Simulation summary

crystal; system; functional; remark; result
α-cristobalite SiO2(101) with 4.9 single silanols per nm²; band of the Si-O stretch of OH bonded to Si (one mode per cell) at the reacting site after the step O-HfCl3* + H2S → O-HfCl2(SH)* + HCl (earlier: HfCl4 binds at O-H and loses Cl as HCl), 1.6 nm² cell; PBEsol; "not checked against measurements; the product may have lower forms; rough, from few k-points"; IIR per cell (in-plane, x + y) 170 km/mol
amorphous InGaZnO4 with 6.9 OH per nm²; band of the antisymmetric Zn-O stretch of O bonded to Hf and two Zn (one mode per cell) at the reacting site after the step O-H* + O-HfCl3* → (O)2HfCl2* + HCl (earlier: HfCl4 binds at O-H and loses Cl as HCl), 1.2 nm² cell; rev-vdW-DF2; "not checked against measurements; one small patch, and a learned potential made the glass; the product may have lower forms; less sure, as it couples to atoms that were held"; integrated IR absorption intensity per cell, polarised along the surface normal 0.4 km/mol
otherwise H-covered Si(001)-2×1; band of the antisymmetric Ge-H stretch of GeH3 bonded to Ge (2 modes per cell) at the reacting site after the step Ge2H6(g) → Ge2H5* + H* (at the two atoms of one dimer (bare Si and bare Si)), 2.4 nm² cell; PBEsol; "not checked against measurements; the product may have lower forms; rough, from few k-points"; IIR per cell (in-plane, x + y) 190 km/mol
β-Si₃N₄(0001) with NH₂ and NH coverages of 6.0 and 6.0 nm⁻²; "band of the antisymmetric Si-N stretch of NH bonded to two Si (mixed with the bend of CH bonded to two C and Ru; one mode per cell) at the reacting site after the step Ru(chd)(CO)3 → Ru(chd)(CO)2* + CO (chd = 1,3-cyclohexadiene), supercell cross-section 1.5 nm²"; rev-vdW-DF2; "not checked against measurements; the product may have lower forms"; integrated IR absorption intensity per cell, polarised along the surface normal 2.3 km/mol
pristine Al(111) slab; band of the antisymmetric deformation of CH3 bonded to Si (6 modes per cell) at the reacting site after the step SiMe3(NMe2) → SiMe3* + NMe2*, supercell cross-section 1.1 nm²; PBEsol; "not checked against measurements; the product may have lower forms"; integrated IR absorption intensity per cell, polarised along the surface normal 3.9 km/mol
bare GaAs(110) surface with no adsorbates; "band of the Ga-N stretch of N bonded to two C and Ga (mixed with the motion of the slab's own bonds; skeletal bend at N bonded to two C and Ga; the lower in wavenumber of 2 such; one mode per cell) at the reacting site after the step SiMe3(NMe2) → SiMe3* + NMe2*, supercell cross-section 1.4 nm²"; rev-vdW-DF2; "not checked against measurements; the product may have lower forms"; integrated IR absorption intensity per cell, polarised along the surface normal 0.0 km/mol
bare Ru(0001); "band of the skeletal bend at C bonded to O, two Ru and W (the 2nd highest in wavenumber of 3 such; one mode per cell) at the reacting site before the step W(CO)5* → W(CO)4* + CO* (earlier: W(CO)6 dissociates at its bond to CO), 1.0 nm² cell"; rev-vdW-DF2; not checked against measurements; integrated IR absorption intensity per cell, polarised along the surface normal 0.4 km/mol
hydroxylated α-Al₂O₃(0001) surface with 15.3 bridging OH groups per nm²; "band of the umbrella of CH3 bonded to O (mixed with the antisymmetric deformation of CH3 bonded to O; 2 modes per cell) at the reacting site after the step O-H* + SiPh(OMe)3 → O-SiPh(OMe)2* + MeOH, supercell cross-section 1.4 nm²"; PBEsol; "not checked against measurements; the product may have lower forms"; integrated IR absorption intensity per cell, polarised along the surface normal 2.4 km/mol
bare Ir(111); "band of the rock of CH3 bonded to Si (the 3rd highest in wavenumber of 3 such; one mode per cell) at the reacting site after the step SiMe3* → SiMe2* + Me* (earlier: SiMe3(NMe2) dissociates at its bond to NMe2), 1.0 nm² cell"; rev-vdW-DF2; "not checked against measurements; the product may have lower forms"; integrated IR absorption intensity per cell, polarised along the surface normal 0.0 km/mol
H-terminated diamond(111) (one H per surface C atom); "band of the umbrella of CH3 bonded to N (mixed with the antisymmetric deformation of CH3 bonded to N; 6 modes per cell) at the reacting site after the step C-H* + Hf(NMe2)4 → C-Hf(NMe2)3* + HNMe2, supercell cross-section 0.9 nm²"; r2SCAN+rVV10; "not checked against measurements; the product may have lower forms"; integrated IR absorption intensity per cell, polarised along the surface normal 0.4 km/mol
saturated GaN(101̄0) with one Ga–NH₂ bond per topmost Ga and one N–H bond per topmost N; band of the Ga-N stretch of NH2 bonded to Ga (2 modes per cell) at the reacting site before the step N-H* + SiMe3(NMe2) → N-SiMe3* + HNMe2, supercell cross-section 1.0 nm²; PBEsol; "not checked against measurements; rough, from few k-points"; IIR per cell (in-plane, x + y) 130 km/mol
saturated AlN(101̄0) with one Al–OH bond per topmost Al and one N–H bond per topmost N; "band of the rock of CH3 bonded to Si (mixed with the antisymmetric Si-C stretch of CH3 bonded to Si; the lower in wavenumber of 2 such; 2 modes per cell) at the reacting site after the step O-H* + SiMe3(NMe2) → O-SiMe3* + HNMe2, supercell cross-section 0.9 nm²"; PBEsol; "not checked against measurements; the product may have lower forms; rough, from few k-points"; IIR per cell (in-plane, x + y) 57 km/mol
pristine Cu(111) slab; band of the symmetric C-H stretch of CH3 bonded to C (one mode per cell) at the reacting site after the step EtSH → SEt* + H* (EtSH dissociates at a bond to H), supercell cross-section 0.9 nm²; r2SCAN+rVV10; "not checked against measurements; the product may have lower forms"; integrated IR absorption intensity per cell, polarised along the surface normal 0.1 km/mol
H-terminated In₀.₅Ga₀.₅P(001)-(2×2); "band of the symmetric C-H stretch of CH3 bonded to Zn (one mode per cell) at the reacting site after the step Zn(CH3)2(g) + H* → ZnCH3* + CH4(g) (at a surface P atom; with one H on each dimer), supercell cross-section 1.3 nm²"; rev-vdW-DF2; "not checked against measurements; the product may have lower forms"; integrated IR absorption intensity per cell, polarised along the surface normal 8.2 km/mol
H-terminated Si₀.₅Ge₀.₅(100)-(2×1) (one H per dimer atom); band of the bend of SiH bonded to two Ge and Si (4 modes per cell) at the reacting site before the step Si-H* + Hf(NMe2)4 → Si-Hf(NMe2)3* + HNMe2, supercell cross-section 1.2 nm²; PBEsol; "not checked against measurements; one random arrangement of the alloy"; integrated IR absorption intensity per cell, polarised along the surface normal 0.4 km/mol
pristine Rh(111) slab; band of the Zn-C stretch of CH2 bonded to C and Zn (one mode per cell) at the reacting site after the step ZnEt2 → ZnEt* + Et*, supercell cross-section 1.0 nm²; rev-vdW-DF2; "not checked against measurements; the product may have lower forms"; integrated IR absorption intensity per cell, polarised along the surface normal 2.1 km/mol